Q: What does r2SCAN on HSE06 geometries give for the yttrium–tantalum complex (Y_Zr–Ta_Hf) in HfO4Zr in #7 (polar orthorhombic phase, Hf and Zr in alternate (001) planes, charge +1, spin 1/2, about C1 symmetry, nucleus: Ta with 7 O at 1.92 to 2.26 Å, part of the defect, 4.84 Å from the atom with the most spin) (remark: transition-metal guests' couplings missed their lab check; a lower, rearranged state exists; the isotropic part lacks core polarization; in a test radical the isotropic part was over 25% off the all-electron value)?
A: The A_dip(¹⁸¹Ta) (A∥ = A_iso + 2A_dip) is 0.20 MHz.

Task: estimate the PBEsol on HSE06 geometries result for the tantalum–aluminum complex (Ta_Hf–Al_Hf) in HfO2 in #29 (charge -1, spin 1/2, about C1 symmetry, nucleus: Ta with 7 O at 1.97 to 2.33 Å, part of the defect and with the most spin) (remark: transition-metal guests' couplings missed their lab check; the electron may be partly the host's own; the orbital term is left out, and may be large; the isotropic part lacks core polarization).
Answer: A_dip(¹⁸¹Ta) (A∥ = A_iso + 2A_dip) -70.3 MHz